Calculated properties

Task: estimate the HSEsol result for MgHg2Zn3Te6 [P3m1].
Answer: calculated minimum direct energy gap 1.027 eV

Q: What does r2SCAN0 give for C6H16CoN10O8 [P-1]?
A: The largest single-site spin moment (m_max) is 2.795 μ_B.

Q: What does RS-DDH give for C14H14N4O6 [P-1] (at 4.5 gigapascals)?
A: The calculated bandgap energy is 4.55 eV.

Q: What does r2SCAN meta-GGA give for MgHgZnTe3 [Imm2] (shear strain of +1.8% between the [010] and [001] directions)?
A: The hole effective mass mh* harmonically averaged over directions is 0.246 m_0, the energy difference ΔE with respect to the unstrained lattice is 0.708 meV/atom and the τ is 0.392 GPa.

Q: What does DFT (PBEsol) give for In5BAs6 [Pm] (remark: without LO-TO splitting)?
A: The ω_max(Γ) is 571 1/cm.

Q: What does HSE06 hybrid DFT give for Lu3CuGeS7 [P63] (at 10 GPa)?
A: The V/N is 17.6 Å3/atom.

Q: What does HSE06 hybrid DFT give for MgCuSn2Sb4 [I-4]?
A: The enthalpy of formation is -0.05 eV atom⁻¹.

Task: estimate the HSE06 hybrid DFT result for Cu3BiSe4 [C2/m].
Answer: calculated bandgap energy 0.00 eV